Formula & Symmetry & Case & Theory & Remark & Result \\
\hline
NbMoTe$_{4}$ (niobium molybdenum telluride) & P$\bar{6}$m2, No. 187 & under biaxial strain of +2.4% in the (0001) plane & rev-vdW-DF2 & doubtful & elastic strain energy 11.80 meV/atom \\
fluorite-type SnO$_{2}$ & - & - & PBE & - & wavenumber of the lowest-lying optical phonon at the Brillouin zone centre (negative if imaginary) 283.6 cm-1 \\
ordered Sn$_{0.3}$Ge$_{0.3}$Si$_{0.4}$ & Imm2, No. 44 & under biaxial strain of -1.5% in the (001) plane & GFN1-xTB (tight binding) & - & elastic strain energy 3.347 meV/atom; mean in-plane stress (negative in compression) -1.272 GPa \\
BiLuAl$_{2}$O$_{6}$ (bismuth lutetium aluminum oxide) & I$\bar{4}$2m, No. 121 & pressurized to 4 GPa & PBEsol & - & unit-cell parameter a 5.185 Å; lattice constant c 7.489 Å; density ρ 8.808 g cm⁻³; ⟨d$_{NN}$⟩ 1.971 Å; mean Lu-site bond distance (CN = 4) 2.273 Å \\